First-principles data

crystal	symmetry	method	result
ordered Na0.25Li0.75F	Pm-3m	DFT-PBE	static dielectric constant 52.9
MgCd4ZnSe6 (magnesium cadmium zinc selenide)	Pm	DFT (LDA)	mean distance from Se to its 4 nearest neighbours 2.567 Å